Simulation summary

Compound, Symmetry, System, Theory, Result
Al6Se5S, -, "sheet, +1% biaxial strain in its plane", LDA, ionization potential 5.96 eV
Au4NBr, I-4m2, on the lattice of Au4NCl, WC, density of states within about 0.2 eV of the Fermi level 0.184 states/eV per atom